Calculated properties

HfInMoN (space group #164) by HSE06 → volume 15.8 Å³/atom